Simulation summary

At the r2SCAN and HSE06 level, Sr₄GaRuO₈ in Cmmm shows a static permittivity of 19.9. According to r2SCAN+U and HSE06, SrCaNiF₆ in P3̄1c has a static permittivity of 8.0. At the r2SCAN level, Y4O(NO3)(OH)9 in P21 shows a static permittivity of 8.4. According to r2SCAN, Ba4Bi2O9 in P-1 has a static permittivity of 21.7. At the r2SCAN level, natrotantite (Na₂Ta₄O₁₁) shows a static permittivity of 53.6. According to r2SCAN, CaInAlF₆ in P312 has a static permittivity of 13.4. According to r2SCAN, Ba₃Pt₂ZrO₉ in P6₃/mmc has a static permittivity of 20.4. At the r2SCAN level, Sr3CaO4 in Pm-3m shows a static permittivity of 39.4. According to r2SCAN+U and HSE06, Sr2MnGe2O7 in P-421m has a static permittivity of 9.8. According to r2SCAN+U and HSE06, SrCoRhO₆ in P1 has a static permittivity of 18.3. At the r2SCAN level, HfTi₃O₈ in P1̄ shows a static permittivity of 28.7. According to r2SCAN, tolovkite (IrSbS) has a static permittivity of 18.8. According to r2SCAN+U and HSE06, MgW₂O₆ in Pmn2₁ has a static permittivity of 32.0. According to r2SCAN, iridarsenite (iridium diarsenide) has a static permittivity of 24.5. At the r2SCAN level, Ruddlesden–Popper LiLaTiO₄ shows a static permittivity of 24.7. According to r2SCAN and HSE06, YCuF₆ in R3̄ has a static permittivity of 6.9. According to r2SCAN, KLYF (KLiYF₅) in P2₁/c has a static permittivity of 6.6. According to r2SCAN, Mg3ZnO4 in Cmmm has a static permittivity of 12.3. According to r2SCAN and HSE06, Cu3Zn(OH)6Cl2 in R-3m has a static permittivity of 7.1. At the r2SCAN and r2SCAN+rVV10 level, Bi₂Sn₂Te₅ in P3̄m1 shows a static permittivity of 202.0. According to r2SCAN and r2SCAN+rVV10, Sn(PF6)F in P1 has a static permittivity of 14.3. According to r2SCAN+U and HSE06, Er₂Co(SO₄)₂(TeO₃)₂ in P1̄ has a static permittivity of 8.6. At the r2SCAN and r2SCAN+rVV10 level, BiSbTe₃ in P2₁/m shows a static permittivity of 71.8. At the r2SCAN level, Nb2Co2GaSb in I-42d shows a static permittivity of 33.8.